According to HISS, nitrogen vacancy near the a-Al2O3/a-Si3N4 interface (site in the amorphous Si3N4 film, 1.2 Å off interface 2, CN = 3 (Si)) (remark: one site in one model; the defect moves or rebonds away from this site; the same calculation in HSE06 missed its lab check) has a Hubbard U of the defect level, U_eff, with q = 0 as the middle charge state of -0.33 eV.